DFT results

Task: estimate the DFT-PBEsol result for RbNaIrF6 in P312 (remark: without LO-TO splitting).
Answer: maximum zone-center phonon frequency (no LO-TO splitting) 593 cm^-1

Task: estimate the r2SCAN+D3(BJ) result for C2H6Hg in P21/c (remark: doubtful).
Answer: harmonic average of the effective mass of holes over crystal directions 1.947 m_0

Q: What does TM give for Cs2KVCl6 in Fm-3m?
A: The magnetic moment per atom is 0.20 μB/atom.

Task: estimate the MACE-MPA-0 (machine-learned potential) result for Cd2SnPbP3As in P1.
Answer: heat of formation 0.00 eV per atom

Q: What does DFT (r2SCAN) give for AgCuS2 in P21/c?
A: The DOS within ~0.2 eV of EF is 0.365 states/eV per atom.

Q: What does DFT (r2SCAN) give for FePd3 in P4/mmm?
A: The DOS within ~0.4 eV of EF is 0.844 states/eV per atom, the maximum local spin moment is 3.612 Bohr magnetons and the mL (most magnetic element) is 0.052 Bohr magnetons.
In the lab, FePd3 (Cu3Au type, Pm-3m) shows an ordered moment of 2.73 μB (for Fe, 300 K, neutron diffraction and magnetization).

Q: What does rev-vdW-DF2 give for H8TiAs2F6 in P-3m1?
A: The heat of formation is -1.30 eV per atom.

Task: estimate the DFT-PBEsol result for TiO2(H).
Answer: effective mass of electrons 1.57 m_0
In experiments on TiO2 (anatase, I41/amd), the electron mass is 1 m_e (single crystal).